Simulation summary

formula  symmetry  case  functional  calculated widest gap in the density of states around E$_F$ [eV]  calculated energy gap between occupied and unoccupied states [eV]  net spin magnetisation per cell [μB]  maximum site-projected spin moment [μB]
rhombohedral Te$_4$O$_9$  R$\bar{3}$  aluminum at the tellurium position (Al$_{\mathrm{Te}}$) (6-fold site), 1 in 8  HSE  1.677  0.909  1  0.248